Task: estimate the transition-state theory on rev-vdW-DF2//r2SCAN+rVV10 (no better than guessing on published processes) result for the initial uptake of tricarbonyl(trimethylenemethane)ruthenium with no inhibitor on bare Ru(0001) versus 4H-SiC(0001), with one H on each top Si atom (at 10 Pa precursor) (remark: this method missed its lab check on sticking probabilities; first steps on ideal surfaces, not a film's selectivity; this approach missed its lab check on selectivity; uptake on Ru(0001) may be too high).
Answer: log₁₀ of the Ru(0001)-to-H-terminated SiC uptake rate ratio at 150 °C 22.7, log₁₀ of the Ru(0001)-to-H-terminated SiC uptake rate ratio at 250 °C 18.9 and log₁₀ of the Ru(0001)-to-H-terminated SiC uptake rate ratio at 350 °C 16.2